Computed values

With DFT-r2SCAN, we obtain for KCuHfSe₂S (Cmcm, #63) (T/K = 300) a lattice contribution to the thermal conductivity of 2.3 W/mK, an isotope-pure lattice thermal conductivity (LTC) of 2.3 W/mK, a lattice thermal conductivity at a grain size of 100 nm of 1.8 W/mK, a lattice heat diffusivity of 1.3 mm²/s, a heat capacity at constant volume (Cv) of 1.72 MJ/(m³ K) and an anharmonic phonon line width in % of frequency (heat-capacity-weighted average) of 3.6.
With DFT-r2SCAN, we obtain for potassium silver neptunium sulfide (KAgNpS₃) (Cmcm, #63) (T/K = 300) a lattice contribution to the thermal conductivity of 1.9 W/mK, an isotope-pure lattice thermal conductivity (LTC) of 1.9 W/mK, a lattice thermal conductivity at a grain size of 100 nm of 1.4 W/mK, a lattice heat diffusivity of 1.2 mm²/s, a heat capacity at constant volume (Cv) of 1.55 MJ/(m³ K) and an anharmonic phonon line width in % of frequency (heat-capacity-weighted average) of 3.6.